DFT results

TlBi3O4Cl2 (Amm2) was studied in r2SCAN+rVV10, where its formation energy from the elements equals -1.4 eV per atom.
gamma-LiAlSiO4 was studied in r²SCAN (remark: no self-trapped carrier was found), where its self-trapping energy of the electron polaron equals 0.00 eV.